At the DFT (r2SCAN) level, the (100) surface plane of Sr7Bi2Sn23O32 (strontium bismuth tin oxide) (P1) (remark: may be polar) shows a surface energy of 0.38 J/m2.
According to DFT (r2SCAN), the (100) surface of ZnSi2N2 (Cmc21) has a surface energy of 0.99 J/m2.
According to DFT (r2SCAN), the (110) surface plane of TaIrGe (tantalum iridium germanide) (F-43m) has a surface energy of 2.60 J/m2.
According to DFT (r2SCAN), the (411) surface plane of Ac2Hf2O7 (actinium hafnium oxide) (Fd-3m) has a surface energy of 1.83 J/m2.
According to DFT (r2SCAN), the (010) ordered In0.25Al0.75N surface (Cm) has a surface energy of 1.96 J/m2.
According to DFT (r2SCAN), the (001) surface plane of CaIrSi (calcium iridium silicide) (P4/nmm) has a surface energy of 0.51 J/m2.
At the DFT (r2SCAN) level, the (110) surface of Hf2Ni3Si4 (Cmce) (no spin) shows a surface energy of 2.05 J/m2.
According to DFT (r2SCAN), the (110) surface plane of Pb4PtIr3O14 (lead platinum iridium oxide) (C2/m) has a surface energy of 1.18 J/m2.
According to r2SCAN+rVV10, the (001) surface plane of SnGe5 (tin germanide) (P-1) has a surface energy of 1.16 J/m2.
At the r2SCAN+rVV10 level, the (11-22) surface plane of ZnTiN2 (zinc titanium nitride) (P3m1) shows a surface energy of 1.94 J/m2.
According to DFT (r2SCAN), the (211) surface of Be2InSi2N5 (C2) (remark: may be polar) has a surface energy of 2.44 J/m2.
At the r2SCAN+rVV10 level, the (110) surface plane of Rh-Pt compound RhPt2 (Immm) shows a surface energy of 2.20 J/m2.
At the r2SCAN+rVV10 level, the (010) TeClF5 surface (P1) shows a surface energy of 0.10 J/m2.
At the DFT (r2SCAN) level, the (011) surface plane of Cs2Mo2O7 (cesium molybdenum oxide) (P-1) shows a surface energy of 0.19 J/m2.
According to r2SCAN+rVV10, the (01-18) surface of CsLa2YTe4 (R-3m) has a surface energy of 0.47 J/m2.
According to DFT (r2SCAN), the (0001) surface plane of Co18Ag20Ge3 (cobalt silver germanide) (P-3) has a surface energy of 0.76 J/m2.
At the DFT (r2SCAN) level, the (011) surface plane of V-W compound VW (Cmmm) shows a surface energy of 3.39 J/m2.
According to DFT (r2SCAN), the (0001) surface plane of Y-Ni compound Y6Ni23 (R3m) has a surface energy of 1.59 J/m2.
According to DFT (r2SCAN), the (100) surface of Ti4Cu2O (Fd-3m) has a surface energy of 2.20 J/m2.
According to DFT (r2SCAN), the (001) surface of TiNb3WOsB4 (Pm) has a surface energy of 3.49 J/m2.
According to r2SCAN+rVV10, the (01-12) Cd2SiO4 surface (R-3) (remark: perhaps lowered by a distortion) has a surface energy of 1.01 J/m2.
According to DFT (r2SCAN), the (101) surface plane of Nd2AlN3 (neodymium aluminum nitride) (C2/c) has a surface energy of 1.39 J/m2.
At the DFT (r2SCAN) level, the (312) surface plane of Ca5Ga19Si (calcium gallium silicide) (I4) shows a surface energy of 0.64 J/m2.
According to r2SCAN+rVV10, the (0001) surface of InGeTe (R-3m) has a surface energy of 0.13 J/m2.
According to r2SCAN+rVV10, the (11-20) surface of Cd3ZnTe4 (P63mc) has a surface energy of 0.35 J/m2.
According to r2SCAN+rVV10, the (10-14) ordered SnSe0.5S0.5 surface (R3m) has a surface energy of 0.29 J/m2.
According to DFT (PBEsol), the (210) surface plane of Ni9As8 (nickel arsenide) (Fm-3m) (NSP calculation) (remark: perhaps lowered by a distortion) has a surface energy of 1.06 J/m2.
According to DFT (PBEsol), the (103) surface plane of Ta3VP4 (tantalum vanadium phosphide) (Pmm2) has a surface energy of 2.49 J/m2.
According to DFT (PBEsol), the (131) surface plane of VCoB3 (vanadium cobalt boride) (Cmcm) (NSP calculation) has a surface energy of 2.71 J/m2.
At the r2SCAN+rVV10 level, the (111) surface plane of Os-W-Al compound Os2WAl (Fm-3m) shows a surface energy of 2.80 J/m2.
At the DFT (r2SCAN) level, the (111) surface plane of W35C36 (tungsten carbide) (Cm) shows a surface energy of 3.57 J/m2.
According to DFT (r2SCAN), the (110) surface of Mg3Zn5Pt4O16 (P2) has a surface energy of 1.58 J/m2.